Relaxed structures from a DFT study of Mg on In's site next to a vacancy of O in In2O3 (Ia-3)

They can include metastable forms and reference structures, such as a clean host or a free molecule. Learned potentials proposed many of the starting structures, and made any amorphous part.

A periodic cell (In63MgO95, charge +1), relaxed in HSE06:
159
Lattice="0 -10.157 -10.157 0 -10.157 10.157 -10.157 0 10.157" pbc="T T T"
In -2.193 -10.156 -7.62
In -0.008 -7.613 -7.27
O -0.977 -11.573 -6.421
O -1.431 -8.815 -6.037
In -2.531 -12.351 -5.095
In -0.007 -10.151 -5.073
O -1.42 -13.889 -4.105
O -3.687 -8.83 -4.078
O -4.103 -11.604 -3.718
O -0.968 -6.498 -3.731
O -1.356 -11.128 -3.648
In -2.186 -5.059 -2.553
In -2.151 -15.269 -2.545
In -2.894 -10.151 -2.537
In -4.912 -12.891 -2.293
O -3.684 -14.334 -1.386
O -1.362 -9.18 -1.415
O -0.978 -13.807 -1.339
O -4.116 -8.773 -1.292
O -0.918 -3.611 -1.339
O -1.406 -16.593 -0.963
O -3.828 -11.535 -0.981
O -1.411 -6.404 -0.979
In -5.075 -15.245 0.031
In -2.538 -13.056 0.02
In -10.096 -10.143 -0.018
In -2.504 -7.929 0.018
In -0.007 -5.086 0.004
In -2.528 -2.864 -0.011
In -7.685 -12.426 0.079
In -4.939 -10.11 0.158
O -1.462 -11.489 0.942
O -1.382 -1.337 0.948
O -3.654 -16.584 0.988
O -6.473 -8.835 0.953
O -3.653 -6.41 0.968
O -6.062 -11.57 1.217
O -0.956 -18.904 1.348
O -4.122 -13.809 1.345
O -0.955 -8.739 1.343
O -4.101 -3.645 1.338
O -1.352 -14.266 1.426
O -8.817 -11.151 1.449
O -6.426 -6.057 1.411
O -1.345 -4.104 1.415
O -3.687 -9.129 1.5
In -0.003 -12.701 2.187
In -5.091 -7.575 2.21
In -0.025 -2.552 2.217
In -7.29 -10.139 2.535
In -2.878 -5.067 2.538
In -2.881 -15.248 2.558
In -2.165 -10.158 2.567
In -5.079 -12.711 2.886
In -5.077 -2.53 2.88
O -3.746 -11.139 3.635
O -6.429 -4.105 3.648
O -4.113 -16.669 3.748
O -1.349 -16.214 3.669
O -6.42 -14.273 3.662
O -9.189 -13.82 3.739
O -0.982 -11.59 3.727
O -8.821 -9.184 3.657
O -6.056 -8.734 3.721
O -4.1 -6.495 3.734
O -1.342 -6.048 3.657
O -3.741 -0.959 3.68
O -6.5 -11.507 4.045
O -3.66 -13.903 4.113
O -1.419 -8.814 4.111
O -8.738 -6.422 4.11
O -3.658 -3.731 4.103
In -5.086 -5.096 5.045
In -2.55 -17.442 5.101
In -5.078 -15.258 5.096
In -10.153 -15.241 5.083
In -0.003 -15.233 5.076
In -7.617 -13.042 5.073
In -2.537 -12.365 5.09
In -5.073 -10.153 5.064
In -0.004 -10.167 5.075
In -7.624 -7.964 5.078
In -2.532 -7.272 5.08
In -7.643 -2.862 5.061
In -5.127 -0.014 5.12
O -8.733 -11.499 6.036
O -3.657 -8.809 6.044
O -6.497 -6.433 6.047
O -6.505 -16.619 6.064
O -1.402 -13.887 6.058
O -6.048 -13.823 6.418
O -4.113 -11.574 6.408
O -9.187 -8.738 6.424
O -0.966 -6.502 6.423
O -6.042 -3.687 6.393
O -3.74 -16.229 6.52
O -8.81 -14.262 6.499
O -1.341 -11.136 6.515
O -6.418 -9.189 6.488
O -3.733 -6.034 6.496
O -8.797 -4.103 6.488
O -6.456 -19.466 6.638
In -5.123 -17.823 7.297
In -10.153 -12.697 7.271
In -5.072 -7.606 7.27
In -7.27 -15.237 7.618
In -7.958 -10.156 7.611
In -2.881 -10.152 7.616
In -7.281 -5.076 7.594
In -10.142 -17.783 7.964
In -5.076 -12.691 7.957
In -10.151 -7.611 7.957
O -8.811 -16.193 8.732
O -3.711 -14.249 8.732
O -6.424 -11.122 8.734
O -1.331 -9.206 8.744
O -8.801 -6.032 8.741
O -6.04 -16.655 8.82
O -9.187 -11.57 8.805
O -4.11 -8.717 8.814
O -6.049 -6.433 8.811
O -8.913 -1.369 8.774
O -6.446 -3.563 9.127
O -8.714 -18.971 9.152
O -6.488 -13.887 9.182
O -3.662 -11.489 9.181
O -8.736 -8.801 9.18
In -7.621 -17.442 10.133
In -10.151 -15.24 10.159
In -5.07 -15.225 10.15
In -7.617 -12.351 10.153
In -10.153 -10.154 10.15
In -5.081 -10.151 10.154
In -2.527 -7.972 10.165
In -7.621 -7.267 10.162
O -8.74 -13.89 11.12
O -6.497 -8.8 11.139
O -8.741 -3.783 11.158
O -9.182 -16.662 11.499
O -6.057 -11.567 11.5
O -9.187 -6.509 11.505
O -8.829 -11.132 11.572
O -3.734 -9.19 11.579
O -6.422 -6.04 11.578
In -5.078 -7.632 12.373
In -7.966 -15.238 12.691
In -7.281 -10.157 12.697
In -7.965 -5.112 12.731
In -10.149 -7.624 13.051
O -8.817 -9.197 13.806
O -9.196 -13.819 13.881
O -6.064 -8.741 13.931
O -6.501 -11.506 14.259
O -8.733 -6.436 14.281
In -7.636 -8 15.275
O -8.751 -11.485 16.19
O -9.231 -8.716 16.546
In -10.092 -12.664 17.44
Mg -8.173 -10.04 17.633

A periodic cell (In63MgO95, charge +2, net moment 1 μB), relaxed in HSE06:
159
Lattice="0 -10.157 -10.157 0 -10.157 10.157 -10.157 0 10.157" pbc="T T T"
In -2.191 -10.14 -7.618
In -0.001 -7.612 -7.283
O -0.945 -11.565 -6.391
O -1.414 -8.796 -6.045
In -2.562 -12.337 -5.099
In -0.01 -10.125 -5.051
O -1.471 -13.933 -4.14
O -3.65 -8.812 -4.102
O -0.975 -6.496 -3.753
O -4.098 -11.574 -3.734
O -1.332 -11.135 -3.645
In -0.074 -12.79 -3.034
In -2.204 -15.255 -2.55
In -2.892 -10.157 -2.531
In -2.214 -5.067 -2.544
In -0.001 -17.79 -2.213
In -5.075 -12.691 -2.196
In -0.022 -7.617 -2.216
O -3.669 -14.241 -1.412
O -6.426 -11.135 -1.413
O -1.317 -9.217 -1.396
O -0.83 -13.661 -1.324
O -4.105 -8.74 -1.342
O -0.995 -3.667 -1.349
O -1.42 -16.531 -0.983
O -3.661 -11.493 -0.967
O -1.429 -6.432 -0.988
In -5.052 -15.22 0.002
In -2.513 -12.997 -0.007
In -7.621 -12.361 0.001
In -5.093 -10.166 0.009
In -2.581 -7.939 -0.012
In -5.092 -5.091 0.015
In -0.012 -5.086 0
In -2.564 -2.879 0.005
In -0.035 -10.007 0.151
O -3.631 -16.552 0.97
O -1.426 -11.428 0.977
O -6.514 -8.838 0.976
O -3.664 -6.416 0.974
O -1.439 -1.34 0.977
O -0.963 -18.885 1.339
O -4.119 -3.659 1.344
O -1.235 -14.206 1.382
O -4.047 -13.794 1.351
O -6.056 -11.597 1.368
O -8.823 -11.135 1.418
O -3.751 -9.186 1.422
O -1.028 -8.658 1.386
O -6.412 -6.095 1.432
O -1.348 -4.105 1.419
In -0.025 -12.606 2.202
In -5.079 -7.63 2.203
In -0.006 -2.538 2.198
In -2.857 -15.211 2.533
In -7.289 -10.172 2.546
In -2.889 -5.076 2.535
In -2.246 -10.118 2.586
In -5.086 -12.706 2.897
In -5.064 -2.528 2.893
O -1.336 -16.183 3.632
O -4.096 -16.642 3.733
O -6.42 -14.261 3.685
O -0.997 -11.557 3.74
O -3.759 -11.132 3.675
O -8.815 -9.194 3.686
O -6.054 -8.747 3.734
O -4.106 -6.499 3.736
O -1.344 -6.049 3.65
O -6.416 -4.106 3.664
O -3.723 -0.952 3.661
O -9.181 -13.801 3.752
O -3.662 -13.887 4.118
O -1.416 -8.807 4.121
O -8.742 -6.415 4.1
O -3.658 -3.727 4.1
O -6.547 -11.496 4.16
In -5.078 -20.305 5.076
In -2.547 -17.42 5.073
In -5.078 -15.242 5.09
In -0.007 -15.224 5.052
In -7.612 -13.053 5.114
In -2.563 -12.351 5.106
In -0.008 -10.157 5.087
In -5.072 -10.149 5.078
In -7.599 -7.934 5.054
In -2.545 -7.272 5.074
In -5.074 -5.068 5.076
In -7.608 -2.877 5.069
O -6.502 -16.583 6.049
O -1.415 -13.891 6.035
O -6.495 -6.411 6.044
O -3.648 -8.808 6.052
O -8.736 -11.522 6.318
O -4.145 -11.572 6.445
O -9.153 -8.724 6.427
O -0.971 -6.503 6.417
O -6.046 -3.652 6.427
O -6.421 -19.352 6.497
O -3.74 -16.204 6.505
O -8.826 -14.301 6.471
O -6.075 -13.826 6.485
O -1.364 -11.131 6.508
O -6.373 -9.142 6.489
O -3.736 -6.039 6.495
O -8.812 -4.114 6.454
In -5.083 -17.779 7.272
In -0.008 -12.701 7.27
In -5.051 -7.586 7.276
In -7.28 -15.26 7.636
In -2.899 -10.151 7.625
In -7.845 -10.048 7.599
In -7.272 -5.077 7.608
In -5.132 -12.675 7.991
O -8.821 -16.23 8.72
O -3.785 -14.245 8.734
O -1.358 -9.167 8.739
O -8.81 -6.095 8.724
O -6.054 -16.671 8.819
O -6.586 -11.2 8.802
O -4.125 -8.734 8.82
O -6.041 -6.486 8.814
O -9.192 -1.433 8.808
O -8.746 -18.981 9.171
O -3.72 -11.492 9.197
O -8.748 -8.921 9.185
O -6.478 -3.739 9.189
O -6.606 -13.934 9.304
In -10.121 -15.24 10.12
In -7.617 -17.458 10.154
In -0.006 -10.164 10.151
In -5.093 -10.137 10.174
In -2.537 -7.947 10.159
In -7.603 -7.255 10.156
Mg -7.351 -12.347 10.335
O -8.444 -13.951 10.939
O -6.519 -8.797 11.116
O -8.741 -3.747 11.126
O -8.802 -11.232 11.37
O -9.18 -16.631 11.495
O -6.002 -11.533 11.545
O -9.176 -6.512 11.484
O -3.735 -9.157 11.582
O -6.402 -6.03 11.578
In -5.071 -7.599 12.359
In -7.912 -15.28 12.708
In -7.268 -10.168 12.671
In -7.949 -5.068 12.69
In -10.148 -7.6 13.057
O -9.16 -13.8 13.761
O -8.829 -9.233 13.753
O -6.054 -8.735 13.88
O -8.719 -6.438 14.246
O -6.502 -11.495 14.265
In -7.605 -7.977 15.222
In -10.153 -5.116 15.204
O -8.751 -11.512 16.196
O -9.179 -8.74 16.553
In -7.961 -10.17 17.768

A periodic cell (In63MgO95, charge +1), relaxed in HSE06:
159
Lattice="0 -10.157 -10.157 0 -10.157 10.157 -10.157 0 10.157" pbc="T T T"
In -2.194 -10.145 -7.623
O -0.945 -11.569 -6.394
O -1.413 -8.804 -6.046
In -2.562 -12.341 -5.101
In -0.005 -10.128 -5.055
O -1.468 -13.935 -4.146
O -3.648 -8.819 -4.106
O -4.097 -11.577 -3.734
O -1.332 -11.137 -3.65
O -0.967 -6.504 -3.747
In -0.072 -12.792 -3.037
In -2.194 -15.254 -2.538
In -2.889 -10.161 -2.531
In -2.198 -5.076 -2.544
In -5.074 -12.694 -2.195
In -0.013 -7.624 -2.213
O -3.678 -14.247 -1.415
O -6.424 -11.13 -1.414
O -1.313 -9.224 -1.398
O -0.849 -13.665 -1.341
O -4.098 -8.743 -1.346
O -0.963 -3.669 -1.339
O -1.403 -16.529 -0.973
O -3.664 -11.497 -0.965
O -1.419 -6.442 -0.983
In -5.06 -15.225 0.002
In -2.525 -13.008 0.005
In -7.62 -12.355 0.001
In -5.089 -10.161 0.009
In -2.576 -7.945 -0.008
In -0.003 -5.091 0.001
In -2.551 -2.887 -0.002
In -0.02 -10.008 0.15
O -3.646 -16.57 0.962
O -1.399 -11.449 0.957
O -6.508 -8.825 0.973
O -3.666 -6.419 0.97
O -1.432 -1.346 0.974
O -0.971 -18.891 1.341
O -4.095 -13.801 1.344
O -4.102 -3.662 1.346
O -1.331 -14.234 1.382
O -6.058 -11.585 1.365
O -8.822 -11.131 1.42
O -3.743 -9.192 1.424
O -1.024 -8.66 1.383
O -6.421 -6.06 1.423
O -1.336 -4.112 1.424
In -5.086 -7.614 2.193
In -0.002 -2.539 2.196
In -2.869 -15.221 2.527
In -7.283 -10.165 2.543
In -2.887 -5.079 2.533
In -2.219 -10.152 2.568
In -5.089 -12.707 2.893
In -10.156 -7.608 2.874
In -5.071 -2.537 2.89
O -1.34 -16.194 3.644
O -4.101 -16.652 3.725
O -6.422 -14.264 3.664
O -0.968 -11.58 3.705
O -3.749 -11.14 3.667
O -8.813 -9.198 3.683
O -6.046 -8.745 3.728
O -4.104 -6.5 3.734
O -1.343 -6.054 3.653
O -6.42 -4.106 3.658
O -3.723 -0.959 3.66
O -9.181 -13.801 3.752
O -3.66 -13.893 4.11
O -1.415 -8.818 4.117
O -8.736 -6.414 4.09
O -3.658 -3.732 4.101
O -6.543 -11.495 4.152
In -7.596 -7.928 5.043
In -2.543 -17.423 5.07
In -5.077 -15.246 5.079
In -7.606 -13.056 5.106
In -2.543 -12.361 5.087
In -5.062 -10.156 5.073
In 0 -10.173 5.073
In -2.539 -7.277 5.073
In -5.079 -5.072 5.07
In -7.616 -2.884 5.079
O -6.5 -16.585 6.047
O -1.416 -13.895 6.049
O -3.643 -8.813 6.048
O -6.491 -6.413 6.045
O -8.737 -11.521 6.308
O -6.059 -13.826 6.431
O -4.138 -11.581 6.44
O -9.147 -8.727 6.421
O -0.966 -6.501 6.419
O -6.041 -3.655 6.427
O -6.418 -19.353 6.496
O -3.733 -16.211 6.496
O -8.819 -14.298 6.471
O -1.358 -11.136 6.498
O -6.369 -9.143 6.477
O -3.729 -6.042 6.494
O -8.81 -4.117 6.503
In -5.079 -17.78 7.267
In 0 -12.702 7.277
In -5.045 -7.591 7.272
In -7.253 -15.236 7.644
In -2.898 -10.165 7.623
In -7.836 -10.051 7.598
In -7.268 -5.079 7.616
In -10.147 -17.772 7.956
In -5.132 -12.7 7.994
O -8.806 -16.203 8.727
O -3.726 -14.262 8.733
O -1.357 -9.168 8.734
O -8.804 -6.099 8.734
O -6.043 -16.681 8.816
O -6.605 -11.197 8.809
O -4.13 -8.747 8.814
O -6.038 -6.49 8.81
O -9.19 -1.421 8.815
O -8.743 -18.97 9.176
O -6.49 -13.9 9.217
O -3.713 -11.502 9.192
O -8.747 -8.903 9.17
O -6.482 -3.736 9.188
In -7.616 -17.438 10.157
In -10.099 -15.197 10.153
In -5.084 -15.234 10.153
In -5.115 -10.17 10.162
In -0.006 -10.156 10.153
In -2.54 -7.952 10.15
In -7.602 -7.266 10.155
Mg -7.391 -12.472 10.35
O -8.683 -13.866 11.118
O -6.51 -8.804 11.11
O -8.733 -3.745 11.128
O -8.775 -11.153 11.371
O -9.183 -16.657 11.49
O -6.018 -11.576 11.534
O -9.176 -6.518 11.489
O -3.739 -9.179 11.57
O -6.41 -6.043 11.574
In -10.107 -12.679 12.303
In -5.071 -7.617 12.348
In -7.959 -15.217 12.677
In -7.276 -10.181 12.654
In -7.949 -5.074 12.687
In -10.147 -7.608 13.061
O -8.82 -9.223 13.768
O -9.184 -13.796 13.886
O -6.055 -8.743 13.874
O -8.719 -6.435 14.247
O -6.506 -11.497 14.267
In -10.154 -15.225 15.222
In -5.082 -10.154 15.228
In -7.605 -7.98 15.223
In -10.148 -5.117 15.207
O -8.743 -11.507 16.211
O -9.182 -8.738 16.558
In -7.964 -10.161 17.771
